Computed values

* Si(100)-2×1 with the dangling bond of every dimer atom saturated by one Cl, etch step (*O)(*Si)(*SiCl)SiCl + HCl(g) → (*O)(*SiCl)SiCl2 + *SiH (HCl breaking the Si-Si back bond; O inserted in one of its back bonds), 1.18 nm² supercell: transition-state theory on r2SCAN+rVV10 (remark: this method missed its lab check on barriers; a lower path may exist) log10(r/s⁻¹) for barrier crossing per vacant site from the gas at 1 Torr and 25 °C -25.9, log10(r/s⁻¹) for barrier crossing per vacant site from the gas at 1 Torr and 250 °C -13.4, log10(r/s⁻¹) for barrier crossing per vacant site from the gas at 1 Torr and 600 °C -6.6, log₁₀[k(25 °C)/s⁻¹] for reaction from the adsorbed complex -20.0, log₁₀[k(250 °C)/s⁻¹] for reaction from the adsorbed complex -6.7
* α-cristobalite SiO2(101) with an F coverage of 4.9 nm⁻², ligand transfer F* + AlCl3 → Cl* + AlFCl2, which hands Cl to a top Si atom (originally bonded to 3 O and 1 F), surface unit cell of 1.63 nm²: transition-state theory on rev-vdW-DF2//r2SCAN+rVV10 (remark: r2SCAN+rVV10 missed its lab check on barriers; a higher saddle may lie on the way; the products lie above the transition state) log10(rate/s⁻¹) per free site, from the gas at 1 Torr and 150 °C -3.3, log10(rate/s⁻¹) per free site, from the gas at 1 Torr and 250 °C -2.6, log10(rate/s⁻¹) per free site, from the gas at 1 Torr and 350 °C -2.0, log10 of the rate coefficient in s⁻¹ for crossing the activation barrier from the adsorbed state, 150 °C 2.4, log10 of the rate coefficient in s⁻¹ for crossing the activation barrier from the adsorbed state, 250 °C 4.3, log10 of the rate coefficient in s⁻¹ for crossing the activation barrier from the adsorbed state, 350 °C 5.5